Ni$_{2}$MoSe$_{5}$ (nickel molybdenum selenide) in P312, #149 by r2SCAN+rVV10 (remark: the magnetic order is undecided) -> magnetization M 0.06 μ_B/atom